GGA-PBEsol gives platinum grain-boundary diffusion along the CSL Σ5 (210)[001] symmetric tilt boundary in face-centred cubic copper (remark: the same calculation in r2SCAN missed its lab check) a solute segregation energy from the preferred site in bulk copper (negative for binding) of -0.33 eV.